Computed values

When the reaction 1/2 [Cu(Me-amd)]2(g) + Al(CH3)3(g) → Cu(s) + Al(Me-amd)(CH3)2(g) + CH3(g) (Me-amd: N,N'-dimethylacetamidinate) is calculated with r2SCAN+rVV10//rev-vdW-DF2 (remark: this method missed its lab check, putting depositions too far uphill), the E_elec(products) − E_elec(reactants) is -0.60 eV, the Gibbs free energy of reaction at 200 °C and 1 bar partial pressure of each gas is -1.05 eV, the Gibbs free energy of reaction at 300 °C and 1 bar partial pressure of each gas is -1.13 eV and the Gibbs free energy of reaction at 400 °C and 1 bar partial pressure of each gas is -1.21 eV.
We ran RPBE//rev-vdW-DF2 on the reaction CH3CH2OH* → CH2CH2OH* + H* on Ru(0001) precovered with 2.0 CH2CHCHCH2 per nm² (1.02 nm² cell) and found that its reverse activation energy relative to the separately adsorbed products is 0.78 eV.
We ran HSE06 on an O vacancy near the interface of orthorhombic Hf0.5Zr0.5O2(100) on amorphous Al2O3 (0.1 Å into the amorphous Al2O3 from interface 2, at a site bonded to 2 Al + 1 Hf + 1 Zr) (remark: one site in one model; this method missed its lab check) and found that its a_iso (91Zr, atom with the most spin, q = +1) is -79.6 MHz.
When an ordered monolayer of the sulfonic acid C6H6O3S (R-SO3H → RSO3* + H*, R = phenyl, H* on a surface anion) on bare GaN(10-10) (3.04 molecules per nm², 1 per cell) is calculated with rev-vdW-DF2 (remark: not checked against measurements), the average reaction energy per adsorbate (uncoated surface and gas as reference, negative = favourable) is -3.98 eV and the area-normalised energy of reaction between the uncoated substrate and the vapour (negative when exothermic) is -12.1 eV/nm².